| Crystal | Case | Method | Remark | Kinetic energy of the transmitted Ar [eV] | Share of its energy that the transmitted Ar keeps [%] | Exit angle of the transmitted Ar (from the normal) [degrees] | Scattering angle of the transmitted Ar (from its incident direction) [degrees] |
|---|---|---|---|---|---|---|---|
| single layer of WSe$_2$ | one impact of a neutral 35 eV Ar atom, incident along the normal, aimed at a point 0.1 Å from the middle of the widest gap between the top atoms, on a line that passes 1.81 Å from Se at the top and 1.94 Å from Se at the top, slab at 0 K | r2SCAN molecular dynamics | not checked against measurements; one trajectory, not a mean | 10.46 | 29.9 | 0 | 0 |